First-principles data

Crystal, Symmetry, System, Method, Defect formation energy [eV]
ZnCa4O5, I4, "Vac_O× defect, Wyckoff position 2a at (0, 0, 0.04), O-rich limit", r2SCAN, 5.68
Zr2InC MAX phase, P63/mmc, "neutral Zr vacancy, Zr-rich", r2SCAN, 5.41
MoZrGe, Pnma, "Vac_Zr× defect, Zr-rich limit", r2SCAN, 3.60
PtSrGe, P213, "Vac_Pt× defect, Pt-rich limit", r2SCAN, 2.44